Simulation summary

Task: estimate the r2SCAN+U result for HfMo₂O₅ [Cmcm].
Answer: theoretical density 6.85 g/cm^3 and energy above the convex hull of competing phases 121 meV/atom

Q: What does r2SCAN give for Li₃Zr₃Se₄S₂ [Fddd]?
A: The theoretical bandgap is 0.0 eV.

Q: What does Boltzmann equation in r2SCAN give for MgHfTeO₆ [P312] (temperature: 300)?
A: The average lattice thermal conductivity at room temperature (r2SCAN) is 16.4 W m⁻¹ K⁻¹, the lowest directional κL at room temperature (r2SCAN, phonon BTE) is 14.96 W m⁻¹ K⁻¹, the ratio of maximum to minimum directional lattice thermal conductivity at room temperature from the Boltzmann transport equation with the r2SCAN functional is 1.29, the mean fractional phonon linewidth at room temperature from r²SCAN Boltzmann transport calculations is 0.82 % and the coherence fraction κC/(κP + κC) at room temperature from r2SCAN BTE calculations is 1.11 %.

Q: What does strained cells' levels (r2SCAN, without spin-orbit coupling) give for Zn₂Sn₂As₃P [C2]?
A: The electron deformation potential is 6.6 eV.